Calculated properties

Compound  Space group  Case  Functional  Remark  Result
tetragonal SrPdAuSi2  I-4m2, No. 119  -2.4% [110] uniaxial strain  PBEsol+DMFT  -  calculated bandgap 0.0 eV
tetragonal CdAl2GeN4  I-42m, No. 121  -  WC  -  V/N 12 Å^3/atom
Ga3AlSb3As  Pm  -  r²SCANh  doubtful: it includes the strain energy of another functional's geometry  ΔE_mix vs. Amm2 Ga3AlSb4 and Amm2 Ga3AlAs4 30.18 meV/atom
monoclinic I2Br  C2, No. 5  +1% [010] uniaxial strain  r²SCAN+D3(BJ)  -  softest optical mode frequency at q = 0 (negative if unstable) 27.92 1/cm